DFT results

amorphous Si64C36 at 2.368 g/cm³ / r2SCAN+rVV10 (remark: a learned potential made the glass) / pressure -4.8 GPa
a-C54H37Si9 (mass density 2.378 g cm⁻³) / r2SCAN+rVV10 (remark: a learned potential made the glass; the glass is under strong stress) / pressure 15.3 GPa
a-C60Si31H9 (mass density 2.423 g cm⁻³) / r2SCAN+rVV10 (remark: a learned potential made the glass) / pressure -0.7 GPa
glassy SiH (atomic ratio Si:H = 88:12, density 2.258 g/cm³) / r2SCAN+rVV10 (remark: a learned potential made the glass) / pressure 1.9 GPa
amorphous Si64H25C11 at 2.160 g/cm³ / r2SCAN+rVV10 (remark: a learned potential made the glass; the alloy has partly unmixed) / pressure 1.2 GPa
glassy silicon-carbon-nitrogen (79 at.% Si, 10 at.% C and 11 at.% N, density 2.364 g/cm³) / r2SCAN+rVV10 (remark: a learned potential made the glass) / pressure -3.7 GPa
glassy BNH (atomic ratio B:N:H = 46:27:27, density 2.744 g/cm³) / r2SCAN+rVV10 (remark: a learned potential made the glass; the glass is under strong stress) / pressure 30.0 GPa
amorphous C90B5N5 at 3.092 g/cm³ / r2SCAN+rVV10 (remark: a learned potential made the glass) / pressure 7.4 GPa
glassy SiNH (atomic ratio Si:N:H = 48:23:29, density 2.464 g/cm³) / r2SCAN+rVV10 (remark: a learned potential made the glass) / pressure 6.0 GPa